Simulation summary

## gaseous CHFBr, name: bromofluoromethyl radical
ωB97X-D3(BJ) results
F Hirshfeld spin population: 0.12
Br Hirshfeld spin population: 0.15